formula & symmetry & functional & bulk elastic modulus [GPa] \\
\hline
Al3GaTe4 & Pm-3m & hybrid DFT (HSE06) & 56 \\